Simulation summary

H2CdGeO4 [Pm] (+1% biaxial strain in the (001) plane, other dimensions held) was studied in HSE06@PBE, where its calculated smallest direct gap equals 3.027 eV.
rhombohedral Cr2AlNbTe6 [#146] was studied in LAK, where its magnetization M equals 0.4 Bohr magnetons per atom.
orthorhombic MgCd2S3 [#44] was studied in SCAN, where its electron band mass equals 0.21 mₑ.
Within PBEsol, monoclinic ordered Hg0.75Zn0.25Se0.5Te0.25S0.25 [#6] is found to have a shortest center-to-vertex distance in the Te coordination polyhedron of 2.739 Å and a maximum first-shell Te–neighbour separation r_max of 2.748 Å.